* Ta2N in P-3m1, trigonal, unsupported Ø 1.02 nm nanowire with [0001] axial orientation, made, wire stoichiometry Ta20N10, 30 atoms in the 1D unit cell: DFT-r2SCAN (remark: not checked against measurements; magnetic here, unlike the bulk, perhaps spuriously) excess energy over the bulk crystal (0 K) 0.982 eV/atom, excess energy per nominal surface area (0 K) 3.01 J/m²
* elementary step H2* + O* ⟶ OH* + H* on O-precovered Ru(10-15) at 8.9 O per nm², slab area 1.35 × 10⁻¹⁴ cm² per cell: harmonic transition-state theory on optB88-vdW//rev-vdW-DF2 (remark: the same calculation in rev-vdW-DF2 missed its lab check on clean surfaces' barriers; the layer rearranges into a higher form than its reference, and a lower one may exist; the search may have missed a lower arrangement of the layer) log10 of the forward rate constant in s⁻¹ (200 °C, per site at unit coverages) 6.9, log10 of the forward rate constant in s⁻¹ (300 °C, per site at unit coverages) 7.8, log10 of the forward rate constant in s⁻¹ (400 °C, per site at unit coverages) 8.4